Calculated properties

We ran r2SCAN on TlInSeCl6 [I-4] (-1.6% uniaxial strain along [001]) and found that its average Poisson strain is 0.574 %.
We ran PBEsol on La4SnPb3O4 [I4mm] and found that its volume per atom is 23.3 A^3/atom.
We ran LDA on ScAuAg [I4mm, tetragonal] and found that its volume per atom is 17.4 A^3/atom.
When AuZn2AlTe4 [I-42m, tetragonal] is calculated with PBEsol (remark: doubtful), the static εr is 13.2.
When HfRuI6 [P-31m, trigonal] (-1.5% biaxial strain in the (0001) plane) is calculated with HSE06+D3, the volume per atom is 36.9 A^3/atom.
When CuScO2 [Pna21] is calculated with optB88-vdW (remark: doubtful: it includes the strain energy of another functional's geometry), the heat of formation is -2.44 eV atom⁻¹.
We ran CHGNet 0.3.0 (machine-learned potential) on Pt3Al [Pm-3m] (-0.8% biaxial strain in the (110) plane) and found that its E_strain is 0.824 meV/atom and its average in-plane normal stress (+ tensile, − compressive) is -1.183 GPa.
We ran r2SCAN on orthorhombic BeSiN2 (+1.6% biaxial strain in the (001) plane) and found that its lowest optical phonon frequency at Γ (imaginary shown as negative) is 304.4 cm⁻¹, its direction-averaged optical dielectric constant is 4.287 and its n∞ (orientational average) is 2.071.
We ran PET-OMat-S (machine-learned potential) on YCu3Al2 [P6/mmm] and found that its volume per atom is 16.0 A^3/atom.
When InGaSTe [P3m1, trigonal] is calculated with B3LYP, the calculated band gap is 0.96 eV.
We ran LAK on Nb3MoRu2 [Cmmm, orthorhombic] (+0.75% biaxial strain in the (001) plane) and found that its calculated band gap is 0.00 eV.
We ran PBEsol on W5Ti3 [Pm] and found that its volume per atom is 15.9 A^3/atom.